| Compound | Space group | System | Method | Remark | Density of states N(E) averaged over approximately E_F ± 0.4 eV [states/eV per atom] |
|---|---|---|---|---|---|
| PdNi5Al6 | C2/m | +0.75% biaxial strain in the (010) plane | DFT-LDA | - | 0.406 |
| Ag6Cu6Sn3Sb | Pmm2 | -3% biaxial strain parallel to (001) | DFT-LDA | doubtful | 0.249 |